Computed values

[r2SCAN] InRhGd4 (F-43m, #216): mean Bader basin volume V_Bader of Gd = 24.2 Å³, mean Bader basin volume V_Bader of Rh = 31.8 Å³, mean Bader basin volume V_Bader of In = 34.4 Å³
[r2SCAN+rVV10] C2H2CdIN3S (Pbcn, #60): ΔE_hull = 180 meV per atom, E_coh = 4.19 eV/atom, ρ = 3.46 g/cc, ΔHf (incl. SOC) = -0.150 eV/atom